| formula | space group | system | theory | remark | result |
|---|---|---|---|---|---|
| CH2CHCCH/Mo(110) | - | - | r2SCAN+rVV10//rev-vdW-DF2 | the same calculation in rev-vdW-DF2 missed its lab check on binding energies | Gibbs adsorption energy within the harmonic approximation at 200 °C and 10 Pa -3.93 eV; Gibbs adsorption energy within the harmonic approximation at 300 °C and 10 Pa -3.62 eV; Gibbs adsorption energy within the harmonic approximation at 400 °C and 10 Pa -3.32 eV |
| Sc2BC2 | I4/mmm | r2SCAN structure | LAK + Boltzmann transport with a constant mean free path | the same calculation in r2SCAN missed its lab check | 295 K Hall concentration (unsigned, from the mean Hall coefficient) 25.9 ×10²² cm⁻³; Hall mobility per nm of mean free path at 295 K 0.152 cm² V⁻¹ s⁻¹ |